Within HSE06-D3//r2SCAN+rVV10, N₂O adsorption on fluorinated bixbyite In₂O₃(111), F coverage 10.1 nm⁻² (molecularly adsorbed at 0.56 per nm²) (remark: not checked against measurements; one of several forms of this termination) is found to have an adsorption energy (negative if bound) of -0.45 eV.